First-principles data

r2SCAN run on As2GeMn3(10-11) slab (space group P63/mmc) finished: work function = 4.71 eV